{"formula": "Sr4ZnCdO6", "sg": "C2/m", "xc": "r²SCAN", "remark": "doubtful: it includes the strain energy of another functional's geometry", "ΔH_mix relative to Sr2ZnO3 (Immm) and Sr2CdO3 (Immm) [meV per atom]": -2.628}